First-principles data

When an O atom (bonded to 2 In and 1 Zn; 3.11 Å from the defect) at an O vacancy (charge 0; the missing O was bonded to 1 In, 1 Ga and 1 Zn; nearest metals Zn at 1.7 Å, In at 1.8 Å, Ga at 2.4 Å, Zn at 2.9 Å and In at 3.2 Å) in a-In–Ga–Zn–O with cation ratio In:Ga:Zn = 2:1:2 is calculated with r²SCAN (remark: such values missed their lab check; a learned potential made the glass), the ¹⁷O NMR quadrupolar coupling parameter C_Q is 3.79 MHz and the asymmetry η$_{Q}$ of the quadrupole coupling tensor is 0.85.